According to r²SCAN+D4, LiOH·4H₂O [Cm] has a density of 1.53 g/cm³ and an E_compound − E_competing phases of 55 meV per atom. At the r²SCAN+U level, TiCoF₆ [R3̄] shows a cell volume per atom of 13.1 Å3/atom.